DFT results

Compound; Space group; Case; Method; Result
ordered Sn₀.₂₅Ge₀.₇₅S₀.₂₅Se₀.₇₅; Pm; gallium replacing germanium (next to 1 S and 2 Se), 1 in 12; rev-vdW-DF2; "total magnetic moment per cell 0.997 μB; largest on-site spin moment 0.233 μB"
TiSiO₄; Cmmm; niobium replacing titanium, 1 in 4; PBE; "a 6.361 Å; cell length b 6.390 Å; length of lattice vector c 2.809 Å; average distance from the impurity site to the 6 nearest atoms 1.989 Å; atomic volume change ΔΩ/Ω0 1.657 %"